Computed values

With HSE06, we obtain for Li in an interstitial position in PdRb3H5 in P4/mbm (remark: further charges may be stable) a (+1/0) thermodynamic transition level above the valence band edge of 3.12 eV and a (+1/0) thermodynamic transition level below the conduction band edge of 0.68 eV. Calculations on a Cd-site vacancy in ZnCd2Hg2Te5 in I-4m2 with HSE06 (remark: further charges may be stable) yield a (+2/0) thermodynamic transition level above the valence band edge of 0.05 eV, a (+2/0) thermodynamic transition level below the conduction band edge of 0.82 eV, a (0/−2) thermodynamic transition level above the valence band edge of 0.29 eV and a (0/−2) thermodynamic transition level below the conduction band edge of 0.59 eV. With DD-RSH-CAM, we obtain for H in an interstitial position in RbSbS2 in P-1 a (+1/−1) thermodynamic transition level above the valence band edge of 2.06 eV and a (+1/−1) thermodynamic transition level below the conduction band edge of 1.20 eV. With r²SCAN with HSE06 band edges, we obtain for a S-on-Cd antisite defect in CdMg2S3 in Fdd2 a (+2/+1) thermodynamic transition level above the valence band edge of 0.40 eV, a (+2/+1) thermodynamic transition level below the conduction band edge of 3.17 eV, a (+1/0) thermodynamic transition level above the valence band edge of 1.10 eV, a (+1/0) thermodynamic transition level below the conduction band edge of 2.48 eV, a (0/−1) thermodynamic transition level above the valence band edge of 2.31 eV and a (0/−1) thermodynamic transition level below the conduction band edge of 1.26 eV. Calculations on As-site Ge in Zn2Sr2As3 in C2/m (atomic position 4i: 0.11, 0, 0.96) with HSE06 yield a (0/−1) thermodynamic transition level above the valence band edge of 0.02 eV and a (0/−1) thermodynamic transition level below the conduction band edge of 0.64 eV. Calculations on H in an interstitial position in delafossite ScCuO2 in R-3m with DD-RSH-CAM yield a (+1/0) thermodynamic transition level above the valence band edge of 1.94 eV, a (+1/0) thermodynamic transition level below the conduction band edge of 2.66 eV, a (0/−1) thermodynamic transition level above the valence band edge of 2.88 eV and a (0/−1) thermodynamic transition level below the conduction band edge of 1.73 eV. With r²SCAN with HSE06 band edges, we obtain for H in an interstitial position in skutterudite IrP3 a (0/−1) thermodynamic transition level above the valence band edge of 0.01 eV and a (0/−1) thermodynamic transition level below the conduction band edge of 0.71 eV. Calculations on a Cu-on-In antisite defect in AlInCu2S4 in I-42m with r²SCAN with HSE06 band edges yield a (0/−1) thermodynamic transition level above the valence band edge of 0.24 eV, a (0/−1) thermodynamic transition level below the conduction band edge of 1.52 eV, a (−1/−2) thermodynamic transition level above the valence band edge of 1.50 eV and a (−1/−2) thermodynamic transition level below the conduction band edge of 0.26 eV. Calculations on a H-site vacancy in ZnRb2H4 in Pnma (4c site (0.46, 0.25, 0.59)) with r²SCAN with HSE06 band edges yield a (+1/0) thermodynamic transition level above the valence band edge of 2.95 eV, a (+1/0) thermodynamic transition level below the conduction band edge of 2.24 eV, a (0/−1) thermodynamic transition level above the valence band edge of 4.16 eV and a (0/−1) thermodynamic transition level below the conduction band edge of 1.03 eV. Calculations on a N-on-Zn antisite defect in GaZn2PN4 in I-4 (Wyckoff site 2a, x = 0, y = 0, z = 0) with HSE06 (remark: further charges may be stable) yield a (−1/−2) thermodynamic transition level above the valence band edge of 2.94 eV and a (−1/−2) thermodynamic transition level below the conduction band edge of 0.95 eV. Calculations on Bi vacancy in Bi14O16(SeO4)5 in C2 (site 4c at 0.24 0 0.82) with r²SCAN with HSE06 band edges yield a (+1/−3) thermodynamic transition level above the valence band edge of 1.64 eV and a (+1/−3) thermodynamic transition level below the conduction band edge of 2.22 eV. Calculations on H in an interstitial position in Ag2B2SeS3 in C2 with r²SCAN with HSE06 band edges yield a (+1/−1) thermodynamic transition level above the valence band edge of 1.01 eV and a (+1/−1) thermodynamic transition level below the conduction band edge of 1.73 eV. With HSE06, we obtain for In-site Mg next to O-site N in bixbyite In2O3 in Ia-3 a (+2/+1) thermodynamic transition level above the valence band edge of 1.95 eV, a (+2/+1) thermodynamic transition level below the conduction band edge of 0.65 eV, a (+1/−1) thermodynamic transition level above the valence band edge of 2.35 eV and a (+1/−1) thermodynamic transition level below the conduction band edge of 0.25 eV. With r²SCAN+rVV10 with HSE06 band edges, we obtain for Cd-site Li in ordered CdSe0.5S0.5 in P-4m2 a (0/−1) thermodynamic transition level above the valence band edge of 0.09 eV and a (0/−1) thermodynamic transition level below the conduction band edge of 1.67 eV. With HSE06, we obtain for Ca-site La in tetragonal WCaSr2O6 (remark: further charges may be stable; The perfect crystal gains by a distortion that a defect or a carrier set off in another calculation, so it is probably unstable at 0 K, and these numbers are for the undistorted form) a (+2/+1) thermodynamic transition level above the valence band edge of 1.30 eV, a (+2/+1) thermodynamic transition level below the conduction band edge of 3.23 eV, a (+1/0) thermodynamic transition level above the valence band edge of 3.76 eV and a (+1/0) thermodynamic transition level below the conduction band edge of 0.77 eV. Calculations on interstitial O in O'-form P2O5 with HSE06 yield a (+1/0) thermodynamic transition level above the valence band edge of 1.42 eV, a (+1/0) thermodynamic transition level below the conduction band edge of 6.01 eV, a (0/−1) thermodynamic transition level above the valence band edge of 3.33 eV, a (0/−1) thermodynamic transition level below the conduction band edge of 4.11 eV, a (−1/−2) thermodynamic transition level above the valence band edge of 3.46 eV and a (−1/−2) thermodynamic transition level below the conduction band edge of 3.98 eV. Calculations on Be-site Li in BeCd4Se5 in I-4 with HSE06 (remark: further charges may be stable) yield a (+1/−1) thermodynamic transition level above the valence band edge of 0.15 eV and a (+1/−1) thermodynamic transition level below the conduction band edge of 1.83 eV. Calculations on N on O's site next to Si on Ge's site in rutile GeO2 in P42/mnm with r2SCAN (remark: N_O–Si_Ge(+4) has rearranged away from the named sites) yield a (+4/0) thermodynamic transition level above the valence band edge of -0.23 eV. Calculations on In on Si's site in β-MoSi2 in P6222 with r²SCAN with HSE06 band edges yield a (0/−1) thermodynamic transition level above the valence band edge of 0.00 eV and a (0/−1) thermodynamic transition level below the conduction band edge of 0.54 eV. Calculations on Cs-site Ba in Cs2I4O11 in P2_1/c (Wyck. 4e, frac. coords [0.12, 0.25, 0.06]) with r²SCAN with HSE06 band edges yield a (+1/−1) thermodynamic transition level above the valence band edge of 2.75 eV and a (+1/−1) thermodynamic transition level below the conduction band edge of 1.58 eV. With HSE06, we obtain for Dy-site Ge in C-type Dy2O3 (Wyckoff site 8a, x = 0, y = 0, z = 0) (remark: 4f levels left out) a (+1/−1) thermodynamic transition level above the valence band edge of 3.48 eV and a (+1/−1) thermodynamic transition level below the conduction band edge of 2.00 eV. With r²SCAN with HSE06 band edges, we obtain for a La-on-Nb antisite defect in fergusonite NbLaO4 (remark: further charges may be stable) a (−1/−2) thermodynamic transition level above the valence band edge of 1.35 eV and a (−1/−2) thermodynamic transition level below the conduction band edge of 4.02 eV. With r²SCAN+rVV10 with HSE06 band edges, we obtain for S-site As in 2H-WS2 a (0/−1) thermodynamic transition level above the valence band edge of 0.09 eV and a (0/−1) thermodynamic transition level below the conduction band edge of 1.48 eV. With r²SCAN+rVV10 with HSE06 band edges, we obtain for In-site Ge in InP a (+1/0) thermodynamic transition level above the valence band edge of 1.41 eV and a (+1/0) thermodynamic transition level below the conduction band edge of 0.01 eV.